r2SCAN predicts that Cd$_{3}$Cu$_{3}$P$_{4}$ (space group P$\bar{4}$2m) (at 2 gigapascals) (remark: doubtful) has an electronic density of states near the Fermi level (within about 0.2 eV) of 0.498 states/eV per atom.
LAK gives In$_{2}$NP (space group R3m) an electronic density of states near the Fermi level (within about 0.2 eV) of 0.076 states/eV per atom.
PBEsol gives La$_{2}$Ag$_{4}$ZnGa (space group R$\bar{3}$m) an electronic density of states near the Fermi level (within about 0.2 eV) of 0.522 states/eV per atom.
WC gives L12 MgAg$_{3}$ (space group Pm$\bar{3}$m) (+0.5% (001) biaxial strain) an electronic density of states near the Fermi level (within about 0.2 eV) of 0.285 states/eV per atom and an average electron speed at the Fermi level of 12.55 10⁵ m/s.
AM05 gives Sr$_{2}$TiNbO$_{6}$ (space group P4/mmm) (+1.5% [110]/[001] shear strain) an electronic density of states near the Fermi level (within about 0.2 eV) of 0.207 states/eV per atom, an E(ε) − E(0) of 0.791 meV atom⁻¹ and a shear stress component of 1.357 GPa.
PBE gives CoNiAl (space group Cm) (-1% biaxial strain in the (001) plane) an electronic density of states near the Fermi level (within about 0.2 eV) of 0.929 states/eV per atom, a spin polarization around the Fermi energy of -34.02 %, a highest spin moment of any atom of 0.679 μB, an E(ε) − E(0) of 2.073 meV atom⁻¹ and a half-trace of the in-plane stress tensor (compression negative) of -2.578 GPa.
r2SCAN predicts that SnSi$_{3}$C$_{2}$Ge$_{2}$ (space group Pmm2) (biaxially strained by +2.4% in the (001) plane, cell otherwise fixed) has an electronic density of states near the Fermi level (within about 0.2 eV) of 0.253 states/eV per atom and a half-trace of the in-plane stress tensor (compression negative) of 4.900 GPa.
PBE predicts that TaVS5 (space group Pm) (at 0.5 GPa) has an electronic density of states near the Fermi level (within about 0.2 eV) of 0.598 states/eV per atom and a spin polarization around the Fermi energy of 31.56 %.